Computed values

With rigid-ion Morse (force field), we obtain for TiSiO₄ (titanium orthosilicate) (space group #5) (+1.5% (100) biaxial strain, out-of-plane dimension fixed) an energy relative to the unstrained cell of 1.323 meV/atom and a mean in-plane stress, positive in tension of 0.923 GPa. With PET-OMAD-S (machine-learned potential), we obtain for Ti₅Te₂Se₂ (space group #12) (biaxially strained by -1.2% in the (100) plane) an energy relative to the unstrained cell of 2.330 meV/atom and a mean in-plane stress, positive in tension of -1.624 GPa.